Ti3WAl2 (P4/mmm) was studied in DFT-r2SCAN, where its volume equals 16.1 Å³/atom.
RhCo7 (P-6m2) was studied in DFT-HSE06, where its volume equals 11.9 Å³/atom.
Within MACE-MPA-0 (machine-learned potential), TaW2Ti4Cu2 (C2/m) is found to have a volume of 15.6 Å³/atom.
Within DFT-PBEsol, Cr3FeAl4 (P4/mmm) (remark: not the ground state) is found to have a volume of 13.0 Å³/atom.